Simulation summary

compound & symmetry & system & method & remark & result \\
\hline
Pb4CdS5 & Immm & (100) surface, 8.2 Å film & DFT-PBEsol & - & surface energy σ 0.4 J/m2 \\
bismuth selenide (Bi$_{2}$Se$_{3}$) & P2$_{1}$/m, #11 & (100) surface plane, thickness t = 21.7 Å & DFT-HSE06 & - & IP 6.0 eV \\
ordered K$_{1.5}$Rb$_{0.5}$CuAuCl$_{2}$Br$_{4}$ & P-4m2, #115 & - & DFT-HSE06 & doubtful: the cell and its end members may not have kept one structure & mixing energy relative to Rb$_{2}$CuAuCl$_{2}$Br$_{4}$ and K$_{2}$CuAuCl$_{2}$Br$_{4}$ in the I4/mmm structure 0.070 meV per atom \\
Ag$_{2}$GaBO$_{4}$ & I-4, #82 & - & BLYP & - & ΔE$_{f}$ -1.3 eV/atom \\
Fe2MnSnN & P4/mmm & Co substituting for Fe, 1 in 12 & HISS & doubtful: the cell isn't fully relaxed & DOS within ~0.4 eV of E$_{F}$ 0.226 states/eV per atom; spin polarisation near the Fermi level 54.90 %; total spin magnetic moment of the cell 59 μ_B; largest on-site spin moment 3.893 μ_B \\
CaY$_{2}$Se$_{4}$ & P2/m, #10 & - & evGW0@r2SCAN & - & computed largest energy gap near the Fermi level 2.532 eV; computed highest occupied to lowest unoccupied eigenvalue gap 2.532 eV \\
IrRh3Cu3 & P63/m & (0001) surface, 8.6 Å film & DFT-PBEsol & - & vacuum work function 5.2 eV \\
NaVO$_{2}$F$_{2}$ & P2$_{1}$, #4 & substitutional lead on the sodium site, on 1 of 4 sublattice sites & TASK & - & total spin magnetic moment of the cell 0.997 μ_B; largest on-site spin moment 0.529 μ_B \\
ordered Sn$_{0.6}$Ge$_{0.4}$S$_{0.4}$Se$_{1.6}$ & Cm, #8 & - & r2SCAN+D3(BJ) & - & ΔE$_{f}$ -0.3 eV/atom \\
MgZn$_{6}$Ga$_{2}$ & Immm, #71 & (010) surface plane, thickness t = 7.4 Å & DFT-HSE06 & - & vacuum work function 4.3 eV \\
InGa$_{2}$B$_{2}$As$_{5}$ & Cm, #8 & neutral interstitial indium, supercell size: 30 atoms, reference: pure elements & DFT-PBEsol & - & defect formation energy 1.2 eV \\
Fe$_{5}$Co$_{3}$B$_{8}$ & Pm, #6 & - & DFT-r2SCAN & - & DOS within ~0.4 eV of E$_{F}$ 0.535 states/eV per atom; spin polarisation near the Fermi level -26.31 %; largest on-site spin moment 2.094 μ_B \\
TaW$_{2}$N$_{3}$ & P3m1, #156 & neutral nitrogen vacancy defect (site 4 of 6), simulation box of 48 atoms & DFT-HSE06 & - & DOS within ~0.4 eV of E$_{F}$ 0.409 states/eV per atom \\
FeTlNa2O4 & P2/m, No. 10 & - & PBEsol+DMFT & - & largest long-lived d-shell local moment in the paramagnetic state 4.747 μ_B; max. d-shell μ$_{inst}$ 4.769 μ_B \\
Ba$_{2}$Zn$_{2}$O$_{2}$SeTe & P3m1, #156 & substitutional arsenic on the selenium site, on 1 of 4 sublattice sites & DFT-r2SCAN & - & energy of substitution 2.4 eV \\
NiCu$_{2}$Al$_{2}$ & Cm, #8 & (010) surface plane, thickness t = 5.3 Å & optB86b-vdW & - & vacuum work function 4.5 eV \\